DFT results

We ran LAK with a full core hole on r2SCAN geometries on an O atom (neighbours Ga at 1.87 Å (which has 4 O), In at 2.14 Å (6 O), In at 2.25 Å (6 O), In at 2.33 Å (6 O)) in amorphous phase of InGaZnO$_{4}$ (270 K/ps quench) (defect-free, quenched sample 3, 1 eV broadening, energy scale calibrated to ZnO's measured peak) (remark: such values missed their lab check; a learned potential made the glass) and found that its O K-edge onset energy (σ = 0.25 Mb) is 532.48 eV, its spectral centroid E$_{c}$ of the oxygen K-edge absorption in the range 528 to 548 eV is 538.22 eV, its oxygen K-edge absorption peak energy (1st of 3 peaks) is 533.9 eV, its O K-edge NEXAFS peak energy (2nd peak out of 3) is 537.5 eV and its energy of the 3rd of 3 absorption maxima at the oxygen K edge is 545.2 eV.

We ran r2SCAN with a full core hole on an O atom (neighbours Ga at 1.83 Å (which has 4 O), Ga at 2.06 Å (5 O), In at 2.07 Å (5 O)) in amorphous 3:1:1 indium-gallium-zinc oxide (defect-free, quenched sample 3, 1 eV broadening, energy scale calibrated to ZnO's measured peak) (remark: such values missed their lab check; a learned potential made the glass) and found that its O K-edge onset energy (σ = 0.25 Mb) is 531.62 eV, its spectral centroid E$_{c}$ of the oxygen K-edge absorption in the range 528 to 548 eV is 538.62 eV, its oxygen K-edge absorption peak energy (1st of 3 peaks) is 534.8 eV, its O K-edge NEXAFS peak energy (2nd peak out of 3) is 539.9 eV and its energy of the 3rd of 3 absorption maxima at the oxygen K edge is 544.3 eV.

When an O atom (neighbours Ga at 1.85 Å (which has 4 O), In at 2.09 Å (6 O), In at 2.11 Å (6 O)) in amorphous 2:2:1 indium-gallium-zinc oxide (defect-free, quenched sample 4, 1 eV broadening, energy scale calibrated to ZnO's measured peak) is calculated with LAK with a full core hole on r2SCAN geometries (remark: such values missed their lab check; a learned potential made the glass), the O K-edge onset energy (σ = 0.25 Mb) is 531.76 eV, the spectral centroid E$_{c}$ of the oxygen K-edge absorption in the range 528 to 548 eV is 538.53 eV, the oxygen K-edge absorption peak energy (1st of 4 peaks) is 533.5 eV, the O K-edge NEXAFS peak energy (2nd peak out of 4) is 537.8 eV, the energy of the 3rd of 4 absorption maxima at the oxygen K edge is 539.4 eV and the O K-edge XAS peak position (4th of 4 peaks) is 546.1 eV.

We ran r2SCAN with a full core hole on an O atom (neighbours In at 2.04 Å (which has 5 O), In at 2.05 Å (5 O), In at 2.14 Å (5 O)) in In$_{2}$O$_{3}$ with an amorphous structure (defect-free, quenched sample 2, 1 eV broadening, energy scale calibrated to ZnO's measured peak) (remark: such values missed their lab check; a learned potential made the glass) and found that its O K-edge onset energy (σ = 0.25 Mb) is 531.33 eV, its spectral centroid E$_{c}$ of the oxygen K-edge absorption in the range 528 to 548 eV is 538.16 eV, its oxygen K-edge absorption peak energy (1st of 3 peaks) is 533.0 eV, its O K-edge NEXAFS peak energy (2nd peak out of 3) is 536.5 eV and its energy of the 3rd of 3 absorption maxima at the oxygen K edge is 539.7 eV.

We ran r2SCAN with a full core hole on an O atom (neighbours Zn at 1.97 Å (which has 4 O), Zn at 1.97 Å (4 O), In at 2.08 Å (5 O), Zn at 2.19 Å (5 O)) in amorphous 5:1:6 indium-gallium-zinc oxide (defect-free, quenched sample 2, 1 eV broadening, energy scale calibrated to ZnO's measured peak) (remark: such values missed their lab check; a learned potential made the glass) and found that its O K-edge onset energy (σ = 0.25 Mb) is 531.62 eV, its spectral centroid E$_{c}$ of the oxygen K-edge absorption in the range 528 to 548 eV is 538.54 eV, its oxygen K-edge absorption peak energy (1st of 4 peaks) is 533.1 eV, its O K-edge NEXAFS peak energy (2nd peak out of 4) is 537.5 eV, its energy of the 3rd of 4 absorption maxima at the oxygen K edge is 542.1 eV and its O K-edge XAS peak position (4th of 4 peaks) is 546.0 eV.

When an O atom (neighbours Zn at 1.99 Å (which has 5 O), Zn at 2.04 Å (4 O), Zn at 2.08 Å (4 O), In at 2.19 Å (6 O)) in indium zinc oxide (amorphous, 1 In per 3 Zn) (defect-free, quenched sample 4, 1 eV broadening, energy scale calibrated to ZnO's measured peak) is calculated with r2SCAN with half a core hole (remark: such values missed their lab check; a learned potential made the glass), the O K-edge onset energy (σ = 0.25 Mb) is 531.40 eV, the spectral centroid E$_{c}$ of the oxygen K-edge absorption in the range 528 to 548 eV is 538.77 eV, the oxygen K-edge absorption peak energy (1st of 3 peaks) is 533.4 eV, the O K-edge NEXAFS peak energy (2nd peak out of 3) is 536.9 eV and the energy of the 3rd of 3 absorption maxima at the oxygen K edge is 544.9 eV.

When an O atom (neighbours In at 2.07 Å (which has 5 O), Zn at 2.08 Å (4 O), In at 2.11 Å (6 O), In at 2.18 Å (6 O)) in amorphous 2:1:2 indium-gallium-zinc oxide (defect-free, quenched sample 4, 1 eV broadening, energy scale calibrated to ZnO's measured peak) is calculated with LAK with a full core hole on r2SCAN geometries (remark: such values missed their lab check; a learned potential made the glass), the O K-edge onset energy (σ = 0.25 Mb) is 531.98 eV, the spectral centroid E$_{c}$ of the oxygen K-edge absorption in the range 528 to 548 eV is 538.30 eV, the oxygen K-edge absorption peak energy (1st of 2 peaks) is 533.9 eV and the O K-edge NEXAFS peak energy (2nd peak out of 2) is 537.4 eV.

When an O atom (neighbours In at 2.09 Å (which has 5 O), In at 2.09 Å (5 O), In at 2.15 Å (6 O); 2.42 Å from the defect) at an O vacancy (charge +2; the missing O was bonded to 3 In and 1 Ga; nearest metals Ga at 2.0 Å, In at 2.3 Å, In at 2.5 Å, In at 2.7 Å and In at 3.3 Å) in indium gallium oxide (amorphous, 1 In per 1 Ga) (1 eV broadening, energy scale calibrated to ZnO's measured peak) is calculated with LAK with a full core hole on r2SCAN geometries (remark: such values missed their lab check; a learned potential made the glass), the O K-edge onset energy (σ = 0.25 Mb) is 530.93 eV, the spectral centroid E$_{c}$ of the oxygen K-edge absorption in the range 528 to 548 eV is 538.03 eV, the oxygen K-edge absorption peak energy (1st of 3 peaks) is 532.0 eV, the O K-edge NEXAFS peak energy (2nd peak out of 3) is 533.7 eV and the energy of the 3rd of 3 absorption maxima at the oxygen K edge is 539.5 eV.

We ran r2SCAN with a full core hole on the mean spectrum of 32 random O atoms in amorphous 1:3:6 indium-gallium-zinc oxide (defect-free, 1 eV broadening, energy scale calibrated to ZnO's measured peak) (remark: such values missed their lab check; a learned potential made the glass) and found that its O K-edge onset energy (σ = 0.25 Mb) is 532.25 eV, its spectral centroid E$_{c}$ of the oxygen K-edge absorption in the range 528 to 548 eV is 538.60 eV and its photon energy at the only peak of the oxygen K-edge X-ray absorption spectrum is 534.8 eV.

When a random O atom in indium gallium oxide (amorphous, 3 In per 1 Ga) (defect-free) is calculated with LAK with a full core hole on r2SCAN geometries (remark: such values missed their lab check; a learned potential made the glass), the average O K-edge XAS onset for the 5 atoms with 3 In and 1 Ga nearest neighbors (σ$_{abs}$ = 0.25 Mb, 1 eV broadening, calibrated against the measured peak of ZnO) is 532.07 eV, the 6-site average of the K-shell photoabsorption threshold E$_{th}$ of O in 4-fold In coordination (0.25 Mb crossing, 1 eV smearing, calibrated to the experimental ZnO peak position) is 531.73 eV, the average O K-edge XAS onset for the 6 atoms with 1 In and 2 Ga nearest neighbors (σ$_{abs}$ = 0.25 Mb, 1 eV broadening, calibrated against the measured peak of ZnO) is 532.25 eV, the centre of gravity of the oxygen K-edge absorption spectrum over 528–548 eV, with 1 eV broadening and calibration to the measured peak of ZnO, averaged across 32 sites is 538.32 eV, the centre of gravity of the oxygen K-edge X-ray absorption from 528 to 548 eV, with 1 eV broadening and the energy scale set by the measured ZnO peak, smallest of 32 site values is 537.87 eV and the center of gravity of the O K-edge absorption spectrum between 528 and 548 eV (broadened by 1 eV, calibrated against the measured peak of ZnO, highest of 32 sites) is 538.85 eV.

We ran r2SCAN with a full core hole on the O atom (of those within 4 Å) whose 1s level changes most at an O vacancy (charge 0) in indium zinc oxide (amorphous, 1 In per 1 Zn) (remark: such values missed their lab check; a learned potential made the glass; some sites may ionize in a larger cell; some sites aren't minima in HSE06; some sites include a lasting rearrangement of the glass) and found that its average oxygen K-edge X-ray absorption threshold of 15 sites, taken where the cross section reaches 0.25 Mb with 1 eV broadening and calibration against the measured peak of ZnO is 531.40 eV, its minimum O K-edge absorption onset over 15 sites (cross-section threshold 0.25 Mb, 1 eV broadening, calibrated to the measured ZnO peak) is 530.77 eV, its upper end of the range of oxygen K-edge onsets across 15 sites (defined at 0.25 Mb, 1 eV spectral broadening, energy axis calibrated with the measured ZnO peak) is 532.25 eV, its 1σ(E$_{onset}$) for O K-edge absorption over 15 sites is 0.38 eV, its average O K-edge XAS onset for the 5 atoms with 2 In and 2 Zn nearest neighbors (σ$_{abs}$ = 0.25 Mb, 1 eV broadening, calibrated against the measured peak of ZnO) is 531.33 eV and its average O K-edge XAS onset for the 5 atoms with 1 In and 3 Zn nearest neighbors (σ$_{abs}$ = 0.25 Mb, 1 eV broadening, calibrated against the measured peak of ZnO) is 531.73 eV.

We ran LAK with a full core hole on r2SCAN geometries on an O atom (neighbours In at 2.16 Å (which has 5 O), In at 2.18 Å (5 O), In at 2.29 Å (6 O), In at 2.32 Å (7 O)) in amorphous 10:1:1 indium-gallium-zinc oxide (defect-free, quenched sample 2, 1 eV broadening, energy scale calibrated to ZnO's measured peak) (remark: such values missed their lab check; a learned potential made the glass) and found that its O K-edge onset energy (σ = 0.25 Mb) is 531.66 eV, its spectral centroid E$_{c}$ of the oxygen K-edge absorption in the range 528 to 548 eV is 537.77 eV, its oxygen K-edge absorption peak energy (1st of 2 peaks) is 533.5 eV and its O K-edge NEXAFS peak energy (2nd peak out of 2) is 537.0 eV.

When an O atom (neighbours Ga at 1.83 Å (which has 4 O), Zn at 1.96 Å (4 O), In at 2.19 Å (6 O), In at 2.40 Å (6 O)) in amorphous 5:1:3 indium-gallium-zinc oxide (defect-free, quenched sample 1, 1 eV broadening, energy scale calibrated to ZnO's measured peak) is calculated with r2SCAN with half a core hole (remark: such values missed their lab check; a learned potential made the glass), the O K-edge onset energy (σ = 0.25 Mb) is 532.47 eV, the spectral centroid E$_{c}$ of the oxygen K-edge absorption in the range 528 to 548 eV is 538.87 eV, the oxygen K-edge absorption peak energy (1st of 3 peaks) is 534.6 eV, the O K-edge NEXAFS peak energy (2nd peak out of 3) is 537.5 eV and the energy of the 3rd of 3 absorption maxima at the oxygen K edge is 539.4 eV.

When an O atom (neighbours Ga at 1.81 Å (which has 4 O), Zn at 1.87 Å (4 O), In at 2.27 Å (6 O)) in amorphous 3:1:2 indium-gallium-zinc oxide (defect-free, quenched sample 3, rearranged to a lower form, 1 eV broadening, energy scale calibrated to ZnO's measured peak) is calculated with LAK with a full core hole on r2SCAN geometries (remark: such values missed their lab check; a learned potential made the glass), the O K-edge onset energy (σ = 0.25 Mb) is 531.73 eV, the spectral centroid E$_{c}$ of the oxygen K-edge absorption in the range 528 to 548 eV is 538.81 eV, the oxygen K-edge absorption peak energy (1st of 2 peaks) is 533.5 eV and the O K-edge NEXAFS peak energy (2nd peak out of 2) is 544.0 eV.

We ran r2SCAN with a full core hole on an O atom (of a hydroxyl; neighbours In at 2.11 Å (which has 5 O), In at 2.15 Å (5 O); H at 0.990 Å; 0.99 Å from the defect) at interstitial H (charge +1; as a hydroxyl; nearest metals In at 2.6 Å, In at 2.6 Å, In at 2.7 Å, In at 3.2 Å and In at 3.5 Å) in amorphous In-Ga-Zn oxide (In:Ga:Zn = 4:1:1) (1 eV broadening, energy scale calibrated to ZnO's measured peak) (remark: such values missed their lab check; a learned potential made the glass; the structure isn't a minimum in HSE06) and found that its O K-edge onset energy (σ = 0.25 Mb) is 532.78 eV, its spectral centroid E$_{c}$ of the oxygen K-edge absorption in the range 528 to 548 eV is 539.39 eV, its oxygen K-edge absorption peak energy (1st of 2 peaks) is 538.9 eV and its O K-edge NEXAFS peak energy (2nd peak out of 2) is 545.3 eV.

We ran LAK with a full core hole on r2SCAN geometries on an O atom (neighbours Ga at 1.83 Å (which has 4 O), Zn at 1.99 Å (4 O), In at 2.13 Å (5 O)) in amorphous In-Ga-Zn oxide (In:Ga:Zn = 1:2:1) (defect-free, quenched sample 2, rearranged to a lower form, 1 eV broadening, energy scale calibrated to ZnO's measured peak) (remark: such values missed their lab check; a learned potential made the glass) and found that its O K-edge onset energy (σ = 0.25 Mb) is 531.80 eV, its spectral centroid E$_{c}$ of the oxygen K-edge absorption in the range 528 to 548 eV is 538.27 eV, its oxygen K-edge absorption peak energy (1st of 2 peaks) is 533.2 eV and its O K-edge NEXAFS peak energy (2nd peak out of 2) is 537.4 eV.

We ran r2SCAN with half a core hole on an O atom (neighbours Ga at 1.90 Å (which has 5 O), Ga at 1.93 Å (5 O), Ga at 2.00 Å (5 O)) in Ga$_{2}$O$_{3}$ with an amorphous structure (defect-free, quenched sample 1, 1 eV broadening, energy scale calibrated to ZnO's measured peak) (remark: such values missed their lab check; a learned potential made the glass) and found that its O K-edge onset energy (σ = 0.25 Mb) is 532.65 eV, its spectral centroid E$_{c}$ of the oxygen K-edge absorption in the range 528 to 548 eV is 539.11 eV, its oxygen K-edge absorption peak energy (1st of 4 peaks) is 534.7 eV, its O K-edge NEXAFS peak energy (2nd peak out of 4) is 538.6 eV, its energy of the 3rd of 4 absorption maxima at the oxygen K edge is 542.1 eV and its O K-edge XAS peak position (4th of 4 peaks) is 546.9 eV.

When the mean spectrum of 8 random O atoms in amorphous In-Ga-Zn oxide (In:Ga:Zn = 4:2:3) (defect-free, quenched sample 4, 1 eV broadening, energy scale calibrated to ZnO's measured peak) is calculated with LAK with a full core hole on r2SCAN geometries (remark: such values missed their lab check; a learned potential made the glass), the O K-edge onset energy (σ = 0.25 Mb) is 531.68 eV, the spectral centroid E$_{c}$ of the oxygen K-edge absorption in the range 528 to 548 eV is 538.55 eV and the photon energy at the only peak of the oxygen K-edge X-ray absorption spectrum is 534.3 eV.